DFT results

- R-3m YOF(01-12) on Fm-3m Au(111): r2SCAN+rVV10 (remark: an idealized interface; this method failed its lab check) inverse interface capacitance 1/Ci (ions relaxed) 0.7 m²/F, relaxed-ion equivalent oxide thickness change ΔEOT 0.2 Å